Simulation summary

- Be4MnV in F-43m, No. 216: r2SCAN calculated band gap 0.00 eV